Task: estimate the r2SCAN+rVV10 result for a freestanding (-111)-oriented monoclinic HfO<sub>2</sub> (P21/c) thin film with a thickness of 5 cation layers (6 H<sub>2</sub>O adsorbed on each surface per 44 Å² cell) (remark: not checked against measurements).
Answer: surface excess stress parallel to the cell edge of length 6.69 Å (positive values indicate tension) 1.60 N/m